Crystal, System, Method, Remark, Result
amorphous In-Ga-O with In:Ga = 1:5, "Ga atom (bonded to 5 O; to 6 O without the defect; 2.17 Å from the defect) at an O vacancy (charge +2; the missing O was bonded to 3 Ga; nearest metals Ga at 1.7 Å, Ga at 2.1 Å, Ga at 2.2 Å, Ga at 2.5 Å and Ga at 3.3 Å)", HSE06 on r²SCAN geometries, such values missed their lab check; a learned potential made the glass, quadrupole coupling C_Q of ⁷¹Ga 24.7 MHz
amorphous form of Ga2O3, "Ga atom (bonded to 5 O at 1.87 to 2.05 Å) (the higher in coupling of 2 such), quenched structure 8, no defects", LAK on r²SCAN geometries, "such values missed their lab check; a learned potential made the glass; the sign means little, as η is near 1", quadrupole coupling C_Q of ⁷¹Ga -12.3 MHz
amorphous Ga-Zn oxide (Ga:Zn = 5:1), "Ga atom (bonded to 4 O; 2.32 Å from the defect) at interstitial H (charge +1; as a hydroxyl; nearest metals Ga at 2.3 Å, Zn at 2.4 Å, Zn at 2.8 Å, Ga at 3.0 Å and Ga at 3.3 Å)", r2SCAN, such values missed their lab check; a learned potential made the glass, quadrupole coupling C_Q of ⁷¹Ga 26.5 MHz; field-gradient asymmetry η 0.68
amorphous In-Ga-Zn oxide (In:Ga:Zn = 1:4:1), "Ga atom (bonded to 5 O; 3.92 Å from the defect) at an O vacancy (charge 0; the missing O was bonded to 1 In, 2 Ga and 1 Zn; nearest metals Ga at 1.5 Å, Zn at 1.7 Å, Ga at 2.3 Å, In at 2.3 Å and Ga at 3.5 Å)", LAK on r²SCAN geometries, such values missed their lab check; a learned potential made the glass, quadrupole coupling C_Q of ⁷¹Ga 15.1 MHz
amorphous In-Ga oxide (In:Ga = 2:1), "Ga atom (bonded to 6 O; 3.67 Å from the defect) at an O vacancy holding one H (charge -1; as H on metal; the missing O was bonded to 2 In and 2 Ga; nearest metals In at 1.9 Å, Ga at 1.9 Å, Ga at 2.1 Å, In at 2.6 Å and Ga at 3.5 Å)", HSE06 on r²SCAN geometries, "such values missed their lab check; a learned potential made the glass; metals trap two of the electrons, and in HSE06 such forms are almost never as stable as charge +1; the sign means little, as η is near 1", quadrupole coupling C_Q of ⁷¹Ga -16.6 MHz